Formula	Symmetry	expt.	Method	Result
BeTe	P42/mnm	BeTe (F-43m): refractive index 2.65 (at 589 nm)	r2SCAN shifted to the HSE06 gap	refractive index for 589 nm light polarised normal to the c axis 2.72; index of refraction for c-polarized light (589 nm) 2.65
RbY(SO4)2	P2/c	-	r2SCAN shifted to the HSE06 gap	refractive index at 589 nm at 24° to the c axis 1.59; refractive index at 589 nm for light polarized along b 1.63; real part of the refractive index at 589 nm with the electric field 18° off the a axis 1.64
Rb2Cd2Se2S	C2/m	-	r2SCAN+rVV10 shifted to the HSE06 gap	refractive index at 589 nm at 17° to the c axis 2.26; real part of the refractive index at 589 nm with the electric field 15° off the a axis 2.39; refractive index at 589 nm for light polarized along b 2.40
La2Hf2O5S2	I4/mmm	-	r2SCAN shifted to the HSE06 gap	refractive index for 589 nm light polarised normal to the c axis 2.26; index of refraction for c-polarized light (589 nm) 2.23
MgV2O4	P1	-	r2SCAN+U shifted to the HSE06 gap	real part of the refractive index at 589 nm with the electric field 52° off the a axis 2.11; n (λ = 589 nm, E at 26° to b) 2.19; refractive index at 589 nm at 31° to the c axis 2.26
MgMnS2	R3m	-	r2SCAN shifted to the HSE06 gap	refractive index for 589 nm light polarised normal to the c axis 2.18; index of refraction for c-polarized light (589 nm) 2.12
Tl(NH3)2Br	C2/c	-	r2SCAN+rVV10 shifted to the HSE06 gap	index of refraction at 589 nm approximately perpendicular to the bc-plane 1.85; refractive index at 589 nm for light polarized along b 1.90; refractive index at 589 nm at 4° to the c axis 1.93
K2ZnSnBr6	R3	-	r2SCAN+rVV10 shifted to the HSE06 gap	refractive index for 589 nm light polarised normal to the c axis 1.94; index of refraction for c-polarized light (589 nm) 1.88